Computed values

When the Ta-decorated Σ9 (221)[1-10] symmetric tilt grain boundary in bcc Mo (substitutional at Mo site, 3.36 solute atoms/nm²) is calculated with DFT (r2SCAN), the shortest Ta–Mo interatomic distance is 2.72 Å, the Bader-analysis charge state of the tantalum solute (negative = electrons gained) is 0.77 e and the extra boundary-normal displacement of the grains compared with the clean boundary (positive = expansion) is 0.00 Å.
We ran r2SCAN+rVV10 on free-standing monolayer 1H-MoS₂ with one Re_Mo substitutional defect and one adsorbed Ta atom (at the top of the penetration barrier) and found that its minimum Ta–Mo distance is 2.63 Å and its sheet deformation energy is 7.38 eV.